Task: estimate the transition-state theory on rev-vdW-DF2//r²SCAN+rVV10 result for the reaction [C6H4N3]* + Mo(CO)6 → [C6H4N3]Mo(CO)5* + CO at a full inhibitor layer of benzotriazole (bound by benzotriazole + OH* → C6H4N3* + H2O; 2.1 per nm²) on non-crystalline SiO2 with 4.1 surface OH groups per square nanometer (1.45 nm² cell, gas at 10 Pa) (remark: not checked against measurements; an unconfirmed saddle; one patch of a glass that a learned potential made; the slab has a lower form; with estimated vibrations).
Answer: log10 of the net rate per site in s⁻¹ at 150 °C, ignoring competing reactions -12.9, log10 of the net rate per site in s⁻¹ at 250 °C, ignoring competing reactions -10.5 and log10 of the net rate per site in s⁻¹ at 350 °C, ignoring competing reactions -8.8

Task: estimate the transition-state theory on r²SCAN+rVV10 result for the reaction Hf(OtBu)4 → C16H35HfO4* + H* (by C-H scission; Hf(OtBu)4 = tetrakis(tert-butoxo)hafnium) at a full inhibitor layer of ethanol (bound by EtOH → C2H5O* + ½ H2; 5.7 per nm²), less one molecule per cell, on clean (0001) facet of Ru (1.57 nm² cell, gas at 10 Pa) (remark: not checked against measurements; an unconfirmed saddle; assumes that the H is carried off; the inhibitors move aside, over an unknown barrier; with estimated vibrations).
Answer: log10 of the net rate per site in s⁻¹ at 150 °C, ignoring competing reactions -5.0, log10 of the net rate per site in s⁻¹ at 250 °C, ignoring competing reactions -5.2 and log10 of the net rate per site in s⁻¹ at 350 °C, ignoring competing reactions -5.2

Q: What does transition-state theory on r²SCAN+rVV10 give for the reaction OH* + EtSH → SEt* + H2O (EtSH = ethanethiol) on non-crystalline Al2O3 with 7.2 surface OH groups per square nanometer (1.11 nm² cell, gas at 10 Pa) (remark: this method missed its lab check on sticking probabilities; an unconfirmed saddle; one patch of a glass that a learned potential made; other bonds change too; the slab has a lower form; with estimated vibrations)?
A: The log10 of the net rate per site in s⁻¹ at 150 °C, ignoring competing reactions is -9.1, the log10 of the net rate per site in s⁻¹ at 250 °C, ignoring competing reactions is -6.7, the log10 of the net rate per site in s⁻¹ at 350 °C, ignoring competing reactions is -5.1 and the log10 of the net rate per site in s⁻¹ at 450 °C, ignoring competing reactions is -4.0.

Q: What does transition-state theory on r²SCAN+rVV10 give for the reaction N-H* + Ru(tmm)(CO)3 → N-Ru(CO)3(tmm·H)* (Ru(tmm)(CO)3 = tricarbonyl(trimethylenemethane)ruthenium) at a full inhibitor layer of HCOOH (bound by HCOOH + NH2* → CHO2* + NH3; 4.3 per nm²), less one molecule per cell, on amorphous Si3N4 with 4.3 NH2 and 4.3 NH per nm² (1.16 nm² cell, gas at 10 Pa) (remark: not checked against measurements; from a constrained structure, not a true saddle; its edge-sharing tetrahedra may be unusually reactive; one patch of a glass that a learned potential made; the product can fall back, so it assumes a further step that takes 1 s; the slab has a lower form; the true top may be higher; with estimated vibrations)?
A: The log10 of the net rate per site in s⁻¹ at 150 °C, ignoring competing reactions is -13.1, the log10 of the net rate per site in s⁻¹ at 250 °C, ignoring competing reactions is -13.2 and the log10 of the net rate per site in s⁻¹ at 350 °C, ignoring competing reactions is -13.3.